Relaxed structures from a DFT study of MgF2 (P42/mnm); rutile-type structure, in tension along [001]

They can include metastable forms, forms that only their symmetry keeps from distorting, and reference structures, such as a clean host or a free molecule. Many lattices were held, and may come from another functional.

The crystal (MgF2), relaxed in r2SCAN with its tensile strain held at 1% and its other strains free:
{"group": "P4_2/mnm", "cell": {"a": 4.597, "c": 3.066}, "sites": [["F", "4f", 0.1967, 0.8033, 0.5], ["Mg", "2a", 0, 0, 0]]}

The crystal (MgF2), relaxed in r2SCAN with its tensile strain held at 2.5% and its other strains free:
{"group": "P4_2/mnm", "cell": {"a": 4.578, "c": 3.111}, "sites": [["F", "4f", 0.1961, 0.8039, 0.5], ["Mg", "2a", 0, 0, 0]]}

The crystal (MgF2), relaxed in r2SCAN with its tensile strain held at 5% and its other strains free:
{"group": "P4_2/mnm", "cell": {"a": 4.549, "c": 3.187}, "sites": [["F", "4f", 0.1955, 0.8045, 0.5], ["Mg", "2a", 0, 0, 0]]}

The crystal (MgF2), relaxed in r2SCAN with its tensile strain held at 7.5% and its other strains free:
{"group": "P4_2/mnm", "cell": {"a": 4.52, "c": 3.263}, "sites": [["F", "4f", 0.1949, 0.8051, 0.5], ["Mg", "2a", 0, 0, 0]]}

The crystal (MgF2), relaxed in r2SCAN with its tensile strain held at 10% and its other strains free:
{"group": "P4_2/mnm", "cell": {"a": 4.493, "c": 3.339}, "sites": [["F", "4f", 0.1945, 0.8055, 0.5], ["Mg", "2a", 0, 0, 0]]}

The crystal (MgF2), relaxed in r2SCAN with its tensile strain held at 12.5% and its other strains free:
{"group": "P4_2/mnm", "cell": {"a": 4.469, "c": 3.415}, "sites": [["F", "4f", 0.1943, 0.8057, 0.5], ["Mg", "2a", 0, 0, 0]]}

The crystal (MgF2), relaxed in r2SCAN with its tensile strain held at 15% and its other strains free:
{"group": "P4_2/mnm", "cell": {"a": 4.447, "c": 3.491}, "sites": [["F", "4f", 0.1943, 0.8057, 0.5], ["Mg", "2a", 0, 0, 0]]}

The crystal (MgF2), relaxed in r2SCAN with its tensile strain held at 17.5% and its other strains free:
{"group": "P4_2/mnm", "cell": {"a": 4.426, "c": 3.566}, "sites": [["F", "4f", 0.1942, 0.8058, 0.5], ["Mg", "2a", 0, 0, 0]]}

The crystal (MgF2), relaxed in r2SCAN with its tensile strain held at 20% and its other strains free:
{"group": "P4_2/mnm", "cell": {"a": 4.406, "c": 3.642}, "sites": [["F", "4f", 0.1944, 0.8056, 0.5], ["Mg", "2a", 0, 0, 0]]}

The crystal (MgF2), relaxed in r2SCAN with its tensile strain held at 22.5% and its other strains free:
{"group": "P4_2/mnm", "cell": {"a": 4.39, "c": 3.718}, "sites": [["F", "4f", 0.1945, 0.8055, 0.5], ["Mg", "2a", 0, 0, 0]]}

The crystal (MgF2), relaxed in r2SCAN with its tensile strain held at 25% and its other strains free:
{"group": "P4_2/mnm", "cell": {"a": 4.373, "c": 3.794}, "sites": [["F", "4f", 0.1949, 0.8051, 0.5], ["Mg", "2a", 0, 0, 0]]}

The crystal (MgF2), relaxed in r2SCAN with its tensile strain held at 27.5% and its other strains free:
{"group": "P4_2/mnm", "cell": {"a": 4.359, "c": 3.87}, "sites": [["F", "4f", 0.1952, 0.8048, 0.5], ["Mg", "2a", 0, 0, 0]]}

The crystal (MgF2), relaxed in r2SCAN with its tensile strain held at 30% and its other strains free:
{"group": "P4_2/mnm", "cell": {"a": 4.346, "c": 3.946}, "sites": [["F", "4f", 0.1956, 0.8044, 0.5], ["Mg", "2a", 0, 0, 0]]}

The crystal (MgF2), relaxed in r2SCAN with its tensile strain held at 35% and its other strains free:
{"group": "P4_2/mnm", "cell": {"a": 4.327, "c": 4.098}, "sites": [["F", "4f", 0.1964, 0.8036, 0.5], ["Mg", "2a", 0, 0, 0]]}

The crystal (MgF2), relaxed in r2SCAN with its tensile strain held at 37.5% and its other strains free:
{"group": "P4_2/mnm", "cell": {"a": 4.32, "c": 4.174}, "sites": [["F", "4f", 0.1967, 0.8033, 0.5], ["Mg", "2a", 0, 0, 0]]}

The crystal (MgF2), relaxed in r2SCAN with its tensile strain held at 40% and its other strains free:
{"group": "P4_2/mnm", "cell": {"a": 4.31, "c": 4.249}, "sites": [["F", "4f", 0.1972, 0.8028, 0.5], ["Mg", "2a", 0, 0, 0]]}

The crystal (MgF2), relaxed in r2SCAN with its tensile strain held at 32.5% and its other strains free:
{"group": "P4_2/mnm", "cell": {"a": 4.337, "c": 4.022}, "sites": [["F", "4f", 0.1959, 0.8041, 0.5], ["Mg", "2a", 0, 0, 0]]}

The crystal (MgF2), relaxed in PBEsol with its tensile strain held at 1% and its other strains free:
{"group": "P4_2/mnm", "cell": {"a": 4.62, "c": 3.087}, "sites": [["F", "4f", 0.1963, 0.8037, 0.5], ["Mg", "2a", 0, 0, 0]]}

The crystal (MgF2), relaxed in PBEsol with its tensile strain held at 2.5% and its other strains free:
{"group": "P4_2/mnm", "cell": {"a": 4.6, "c": 3.132}, "sites": [["F", "4f", 0.1958, 0.8042, 0.5], ["Mg", "2a", 0, 0, 0]]}

The crystal (MgF2), relaxed in PBEsol with its tensile strain held at 5% and its other strains free:
{"group": "P4_2/mnm", "cell": {"a": 4.57, "c": 3.209}, "sites": [["F", "4f", 0.1951, 0.8049, 0.5], ["Mg", "2a", 0, 0, 0]]}

The crystal (MgF2), relaxed in PBEsol with its tensile strain held at 7.5% and its other strains free:
{"group": "P4_2/mnm", "cell": {"a": 4.54, "c": 3.285}, "sites": [["F", "4f", 0.1946, 0.8054, 0.5], ["Mg", "2a", 0, 0, 0]]}

The crystal (MgF2), relaxed in PBEsol with its tensile strain held at 10% and its other strains free:
{"group": "P4_2/mnm", "cell": {"a": 4.511, "c": 3.362}, "sites": [["F", "4f", 0.1942, 0.8058, 0.5], ["Mg", "2a", 0, 0, 0]]}

The crystal (MgF2), relaxed in PBEsol with its tensile strain held at 12.5% and its other strains free:
{"group": "P4_2/mnm", "cell": {"a": 4.486, "c": 3.438}, "sites": [["F", "4f", 0.194, 0.806, 0.5], ["Mg", "2a", 0, 0, 0]]}

The crystal (MgF2), relaxed in PBEsol with its tensile strain held at 15% and its other strains free:
{"group": "P4_2/mnm", "cell": {"a": 4.463, "c": 3.514}, "sites": [["F", "4f", 0.194, 0.806, 0.5], ["Mg", "2a", 0, 0, 0]]}

The crystal (MgF2), relaxed in PBEsol with its tensile strain held at 17.5% and its other strains free:
{"group": "P4_2/mnm", "cell": {"a": 4.441, "c": 3.591}, "sites": [["F", "4f", 0.194, 0.806, 0.5], ["Mg", "2a", 0, 0, 0]]}

The crystal (MgF2), relaxed in PBEsol with its tensile strain held at 20% and its other strains free:
{"group": "P4_2/mnm", "cell": {"a": 4.421, "c": 3.667}, "sites": [["F", "4f", 0.1941, 0.8059, 0.5], ["Mg", "2a", 0, 0, 0]]}

The crystal (MgF2), relaxed in PBEsol with its tensile strain held at 22.5% and its other strains free:
{"group": "P4_2/mnm", "cell": {"a": 4.403, "c": 3.744}, "sites": [["F", "4f", 0.1943, 0.8057, 0.5], ["Mg", "2a", 0, 0, 0]]}

The crystal (MgF2), relaxed in PBEsol with its tensile strain held at 25% and its other strains free:
{"group": "P4_2/mnm", "cell": {"a": 4.388, "c": 3.82}, "sites": [["F", "4f", 0.1946, 0.8054, 0.5], ["Mg", "2a", 0, 0, 0]]}

The crystal (MgF2), relaxed in PBEsol with its tensile strain held at 27.5% and its other strains free:
{"group": "P4_2/mnm", "cell": {"a": 4.373, "c": 3.896}, "sites": [["F", "4f", 0.1949, 0.8051, 0.5], ["Mg", "2a", 0, 0, 0]]}

The crystal (MgF2), relaxed in PBEsol with its tensile strain held at 30% and its other strains free:
{"group": "P4_2/mnm", "cell": {"a": 4.361, "c": 3.973}, "sites": [["F", "4f", 0.1952, 0.8048, 0.5], ["Mg", "2a", 0, 0, 0]]}

The crystal (MgF2), relaxed in PBEsol with its tensile strain held at 35% and its other strains free:
{"group": "P4_2/mnm", "cell": {"a": 4.34, "c": 4.126}, "sites": [["F", "4f", 0.196, 0.804, 0.5], ["Mg", "2a", 0, 0, 0]]}

The crystal (MgF2), relaxed in PBEsol with its tensile strain held at 37.5% and its other strains free:
{"group": "P4_2/mnm", "cell": {"a": 4.332, "c": 4.202}, "sites": [["F", "4f", 0.1963, 0.8037, 0.5], ["Mg", "2a", 0, 0, 0]]}

The crystal (MgF2), relaxed in PBEsol with its tensile strain held at 40% and its other strains free:
{"group": "P4_2/mnm", "cell": {"a": 4.32, "c": 4.278}, "sites": [["F", "4f", 0.197, 0.803, 0.5], ["Mg", "2a", 0, 0, 0]]}

The crystal (MgF2), relaxed in PBEsol with its tensile strain held at 32.5% and its other strains free:
{"group": "P4_2/mnm", "cell": {"a": 4.35, "c": 4.049}, "sites": [["F", "4f", 0.1956, 0.8044, 0.5], ["Mg", "2a", 0, 0, 0]]}

The crystal (MgF2), relaxed in RPBE with its tensile strain held at 1% and its other strains free:
{"group": "P4_2/mnm", "cell": {"a": 4.757, "c": 3.156}, "sites": [["F", "4f", 0.1957, 0.8043, 0.5], ["Mg", "2a", 0, 0, 0]]}

The crystal (MgF2), relaxed in RPBE with its tensile strain held at 2.5% and its other strains free:
{"group": "P4_2/mnm", "cell": {"a": 4.737, "c": 3.203}, "sites": [["F", "4f", 0.1956, 0.8044, 0.5], ["Mg", "2a", 0, 0, 0]]}

The crystal (MgF2), relaxed in RPBE with its tensile strain held at 5% and its other strains free:
{"group": "P4_2/mnm", "cell": {"a": 4.706, "c": 3.281}, "sites": [["F", "4f", 0.1955, 0.8045, 0.5], ["Mg", "2a", 0, 0, 0]]}

The crystal (MgF2), relaxed in RPBE with its tensile strain held at 7.5% and its other strains free:
{"group": "P4_2/mnm", "cell": {"a": 4.676, "c": 3.359}, "sites": [["F", "4f", 0.1956, 0.8044, 0.5], ["Mg", "2a", 0, 0, 0]]}

The crystal (MgF2), relaxed in RPBE with its tensile strain held at 10% and its other strains free:
{"group": "P4_2/mnm", "cell": {"a": 4.648, "c": 3.437}, "sites": [["F", "4f", 0.1958, 0.8042, 0.5], ["Mg", "2a", 0, 0, 0]]}

The crystal (MgF2), relaxed in RPBE with its tensile strain held at 12.5% and its other strains free:
{"group": "P4_2/mnm", "cell": {"a": 4.622, "c": 3.515}, "sites": [["F", "4f", 0.1961, 0.8039, 0.5], ["Mg", "2a", 0, 0, 0]]}

The crystal (MgF2), relaxed in RPBE with its tensile strain held at 15% and its other strains free:
{"group": "P4_2/mnm", "cell": {"a": 4.6, "c": 3.593}, "sites": [["F", "4f", 0.1965, 0.8035, 0.5], ["Mg", "2a", 0, 0, 0]]}

The crystal (MgF2), relaxed in RPBE with its tensile strain held at 17.5% and its other strains free:
{"group": "P4_2/mnm", "cell": {"a": 4.579, "c": 3.672}, "sites": [["F", "4f", 0.197, 0.803, 0.5], ["Mg", "2a", 0, 0, 0]]}

The crystal (MgF2), relaxed in RPBE with its tensile strain held at 20% and its other strains free:
{"group": "P4_2/mnm", "cell": {"a": 4.561, "c": 3.75}, "sites": [["F", "4f", 0.1975, 0.8025, 0.5], ["Mg", "2a", 0, 0, 0]]}

The crystal (MgF2), relaxed in RPBE with its tensile strain held at 22.5% and its other strains free:
{"group": "P4_2/mnm", "cell": {"a": 4.543, "c": 3.828}, "sites": [["F", "4f", 0.1982, 0.8018, 0.5], ["Mg", "2a", 0, 0, 0]]}

The crystal (MgF2), relaxed in RPBE with its tensile strain held at 25% and its other strains free:
{"group": "P4_2/mnm", "cell": {"a": 4.53, "c": 3.906}, "sites": [["F", "4f", 0.1987, 0.8013, 0.5], ["Mg", "2a", 0, 0, 0]]}

The crystal (MgF2), relaxed in RPBE with its tensile strain held at 27.5% and its other strains free:
{"group": "P4_2/mnm", "cell": {"a": 4.518, "c": 3.984}, "sites": [["F", "4f", 0.1994, 0.8006, 0.5], ["Mg", "2a", 0, 0, 0]]}

The crystal (MgF2), relaxed in RPBE with its tensile strain held at 32.5% and its other strains free:
{"group": "P4_2/mnm", "cell": {"a": 4.495, "c": 4.14}, "sites": [["F", "4f", 0.2009, 0.7991, 0.5], ["Mg", "2a", 0, 0, 0]]}

The crystal (MgF2), relaxed in RPBE with its tensile strain held at 35% and its other strains free:
{"group": "P4_2/mnm", "cell": {"a": 4.487, "c": 4.218}, "sites": [["F", "4f", 0.2016, 0.7984, 0.5], ["Mg", "2a", 0, 0, 0]]}

The crystal (MgF2), relaxed in RPBE with its tensile strain held at 37.5% and its other strains free:
{"group": "P4_2/mnm", "cell": {"a": 4.481, "c": 4.297}, "sites": [["F", "4f", 0.2023, 0.7977, 0.5], ["Mg", "2a", 0, 0, 0]]}

The crystal (MgF2), relaxed in RPBE with its tensile strain held at 30% and its other strains free:
{"group": "P4_2/mnm", "cell": {"a": 4.505, "c": 4.062}, "sites": [["F", "4f", 0.2001, 0.7999, 0.5], ["Mg", "2a", 0, 0, 0]]}
